Crystal; Symmetry; Theory; Electron density of states mass [m_e]; Effective density of conduction states at 300 K [per cm³]; Distance to the next conduction band of its spin [eV]; Distance to the conduction bottom of the other spin [eV]; Hole mass [m_e]; Hole density of states mass [m_e]
V12Sr16O39; #1; r2SCAN+U; 0.99; 2.5e+19; 0.36; 0.32; 2.3; 5.1